Task: estimate the rev-vdW-DF2 result for the reaction 1/2 [RuF5]2(g) + 5/3 SiH3CH3(g) → Ru(s) + 5/3 SiF3CH3(g) + 5/2 H2(g) (remark: this method missed its lab check, putting depositions too far uphill).
Answer: reaction energy (electronic) -10.32 eV, reaction Gibbs energy at 200 °C with all gaseous species at partial pressures of 1 bar -11.46 eV, reaction Gibbs energy at 300 °C with all gaseous species at partial pressures of 1 bar -11.68 eV and reaction Gibbs energy at 400 °C with all gaseous species at partial pressures of 1 bar -11.90 eV

Task: estimate the RPBE//rev-vdW-DF2 result for the reaction Ir(Me-amd)(CO)2(g) → Ir(s) + CH3NC(CH3)NCH2(g) + 2 CO(g) + 1/2 H2(g) (Me-amd: N,N'-dimethylacetamidinate) (remark: this method missed its lab check, putting depositions too far uphill).
Answer: reaction energy (electronic) 2.53 eV, reaction Gibbs energy at 200 °C with all gaseous species at partial pressures of 1 bar 0.61 eV, reaction Gibbs energy at 300 °C with all gaseous species at partial pressures of 1 bar 0.27 eV and reaction Gibbs energy at 400 °C with all gaseous species at partial pressures of 1 bar -0.07 eV

Q: What does RPBE//rev-vdW-DF2 give for the reaction MoOCl4(g) + 2 CH3CH2OH(g) → Mo(s) + 2 CH3CHO(g) + 1/2 O2(g) + 4 HCl(g) (remark: this method missed its lab check, putting depositions too far uphill)?
A: The reaction energy (electronic) is 4.59 eV, the reaction Gibbs energy at 200 °C with all gaseous species at partial pressures of 1 bar is 1.69 eV, the reaction Gibbs energy at 300 °C with all gaseous species at partial pressures of 1 bar is 1.20 eV and the reaction Gibbs energy at 400 °C with all gaseous species at partial pressures of 1 bar is 0.70 eV.

Task: estimate the optB88-vdW//rev-vdW-DF2 result for the reaction Rh(acac)3(g) + 9 H2O(g) → Rh(s) + 15 CO(g) + 39/2 H2(g) (acac: acetylacetonate) (remark: this method missed its lab check, putting depositions too far uphill).
Answer: reaction energy (electronic) 23.34 eV, reaction Gibbs energy at 200 °C with all gaseous species at partial pressures of 1 bar 2.69 eV, reaction Gibbs energy at 300 °C with all gaseous species at partial pressures of 1 bar -0.65 eV and reaction Gibbs energy at 400 °C with all gaseous species at partial pressures of 1 bar -4.02 eV

Q: What does rev-vdW-DF2 give for the reaction 4/3 Al(C2H5)3(g) + NiCp(NO)(g) → NiAl(s) + 1/3 AlCp(g) + 2/3 CpH(g) + 4 C2H4(g) + 5/3 H2(g) + NO(g) (remark: this method missed its lab check, putting depositions too far uphill)?
A: The reaction energy (electronic) is 3.49 eV, the reaction Gibbs energy at 200 °C with all gaseous species at partial pressures of 1 bar is -0.47 eV, the reaction Gibbs energy at 300 °C with all gaseous species at partial pressures of 1 bar is -1.17 eV and the reaction Gibbs energy at 400 °C with all gaseous species at partial pressures of 1 bar is -1.87 eV.

Task: estimate the optB88-vdW//rev-vdW-DF2 result for Mo(CO)6(g) + 2 SiH2I2(g) → MoSi2(s) + 6 CO(g) + 4 HI(g) (remark: this method missed its lab check, putting depositions too far uphill).
Answer: reaction energy (electronic) 6.42 eV, reaction Gibbs energy at 200 °C with all gaseous species at partial pressures of 1 bar 1.48 eV, reaction Gibbs energy at 300 °C with all gaseous species at partial pressures of 1 bar 0.55 eV and reaction Gibbs energy at 400 °C with all gaseous species at partial pressures of 1 bar -0.37 eV

Q: What does RPBE//rev-vdW-DF2 give for the reaction Ni(tmeda)Cl2(g) + 5/2 SiH3N(CH3)2(g) → NiSi2(s) + tmeda(g) + 1/2 SiCl4(g) + 5/2 CH3NCH2(g) + 5 H2(g) (tmeda: tetramethylethylenediamine) (remark: this method missed its lab check, putting depositions too far uphill)?
A: The reaction energy (electronic) is 0.96 eV, the reaction Gibbs energy at 200 °C with all gaseous species at partial pressures of 1 bar is -3.06 eV, the reaction Gibbs energy at 300 °C with all gaseous species at partial pressures of 1 bar is -3.75 eV and the reaction Gibbs energy at 400 °C with all gaseous species at partial pressures of 1 bar is -4.45 eV.